First-principles data

According to r2SCAN, TiIrSi (space group Pnma) has a density of 10.27 g cm⁻³, a ΔE vs. competing phases of -134 meV/atom, a crystal binding energy relative to isolated atoms of 6.56 eV/atom and a N(E_F) of 0.75 per eV per atom.
According to HSE06, chalcopyrite AgInS2 has a minimum direct CB1–CB2 splitting near the CBM (HSE06, up to 5 eV) of 2.25 eV.
At the r2SCAN level, orthorhombic Sm4Ni3Rh (space group Pmm2) shows a r2SCAN electron-phonon resistivity at 300 K in the lowest-resistivity direction, including any SOC correction of 28.94 μΩ·cm.
At the r2SCAN+rVV10 level, Cu3VTe2Se2 (space group Cmm2) shows a phonon thermal conductivity κ_ph in the direction where it is highest, from the Boltzmann equation with r2SCAN at 300 K of 7.20 W/m-K.
At the r2SCAN level, V2GaN MAX phase(10-11) surface shows a surface formation energy of 1.8 J/m2.
At the r2SCAN level, orthorhombic Y2AgS (space group Cmcm) shows a net magnetic moment μ of 0.0 μ_B/atom.
According to r2SCAN, Nd2Pt2O7 (space group Fd-3m) has an elastic shear modulus of 89 GPa and an elastic modulus of 233 GPa.
At the HSE06 level, tetragonal KCuZnTe2 (space group I-4m2) shows a calculated minimum direct band gap of 1.87 eV, a density of 5.04 g cm⁻³ and a ΔE vs. competing phases of 17 meV/atom. Measurements on KCuZnTe2 (tetragonal, I4/mmm) find a density of 5.172 g/cm³ (X-ray density).
At the HSE06 level, triclinic CuMn2(PO4)2 (space group P-1) shows a Λ_50 at 300 K (phonon BTE, HSE06) of 38.2 nm and a fraction of the scattering of heat-carrying phonons arising from four-phonon (4ph) processes in an HSE06 Boltzmann transport calculation at 300 K of 7.3 %.
At the r2SCAN level, hexagonal CaAl9HfO15(BO3) (space group P6_3/m) shows a density of 4.54 g cm⁻³, a ΔE vs. competing phases of -11 meV/atom and a crystal binding energy relative to isolated atoms of 6.60 eV/atom.
At the r2SCAN level, tetragonal AgCd2AlS4(101) surface (space group I-42m) (remark: may be polar) shows a surface formation energy of 0.7 J/m2.
At the r2SCAN level, Y10Ge3Si3 (space group P-62m) shows a formation enthalpy of -0.9 eV/atom.
At the Boltzmann equation in PET-MAD, on a structure that the potential relaxed and DFT didn't level, Ga4TeSe3 (space group P63mc) (temperature: 300, grain: 20) shows a κ_l,avg (grain size 20 nm, 300 K, MLIP-BTE) of 2.91 W/m-K.
According to r2SCAN, MgFeCr4O8 (space group F-43m) (remark: with a line 92% as strong at 396 cm⁻¹) has a position of the strongest infrared absorption line of 513 cm^-1.
At the HSE06 level, rhombohedral TmSc(BO3)2 (space group R-3) (remark: 4f levels left out) shows a calculated minimum direct band gap of 6.61 eV.
At the r2SCAN level, AgGa5Se8 (space group P-42m) shows a volume of 25 Å³/atom.